Calculated properties

Compound  Case  Theory  Remark  Shortest distance from the molecule's La to the surface's W [Å]  Shortest distance from the molecule's C to the surface's W [Å]  Elongation of the molecule's most stretched La-C bond on adsorption [%]  Net Bader charge of the adsorbed molecule [e]
pristine W(110)  tris(cyclopentadienyl)lanthanum adsorbed, 1.13 nm² cell  r2SCAN+rVV10  crowded by its periodic images; the adsorbed molecule has a nearly broken bond  3.01  2.13  88  -1.01